Simulation summary

r2SCAN predicts that Sc₅Hf₂Ta₃Os₁₀ (Immm) has a ΔEf of -0.63 eV per atom.